{"compound": "monoclinic As7Sb", "space_group": "Pm, No. 6", "method": "PBE+D3(BJ)", "remark": "doubtful", "DOS within ~0.2 eV of EF [states/eV per atom]": 0.100}
{"compound": "cubic InSr3", "space_group": "Fm-3m, No. 225", "method": "PBE", "DOS within ~0.2 eV of EF [states/eV per atom]": 0.764, "Fermi velocity averaged over the Fermi surface [10⁵ m/s]": 3.750}